We ran rev-vdW-DF2 on rhombohedral In3GaSe2S2 (R3m, no. 160) (+1% biaxial strain parallel to (0001)) and found that its volume is 27.3 Å³ per atom.
We ran MACE-MPA-0+D3(BJ) (machine-learned potential) on orthorhombic Sr2ZnO3 (Pnma, no. 62) and found that its volume is 14.7 Å³ per atom.
When rhombohedral B6Ge (R-3m, no. 166) is calculated with HSE06, the volume is 9.5 Å³ per atom.
We ran PBEsol on HSE06 bands+SOC on GaAl2N3 (I-4m2) (-4.5% uniaxial strain along [001]) and found that its electron mobility at 300 K (mean over directions) is 633.1 cm²/(V s), its electron mobility at 300 K (along the stress) is 517.9 cm²/(V s), its electron mobility at 300 K (across the stress, on average) is 690.8 cm²/(V s), its hole mobility at 300 K (mean over directions) is 50.66 cm²/(V s), its hole mobility at 300 K (along the stress) is 64.19 cm²/(V s) and its hole mobility at 300 K (across the stress, on average) is 43.89 cm²/(V s).